Ir-Co-Ni compound IrCo₃Ni (Imm2) by r2SCAN+SOC => total magnetic moment per atom 0.00 μB/atom
Ta3MoN2 (P3m1), +3% biaxial strain in the (0001) plane, other dimensions held by HISS+SOC => theoretical bandgap 0.00 eV
Fe-Ni-Sn compound Fe₅Ni₆Sn (C2/m) by r2SCAN meta-GGA => DOS within ~0.4 eV of E_F 0.623 states/eV per atom, spin polarization near E_F -52.00 %, maximum local spin moment 3.004 μB
nickel oxide Ni₃O₄ (Cmmm), ε_biax = +1.5% in the (001) plane by r2SCAN meta-GGA => longest O–X distance (X = first-shell neighbor) 2.049 Å, ε_zz (z normal to the (001) plane) -1.189 %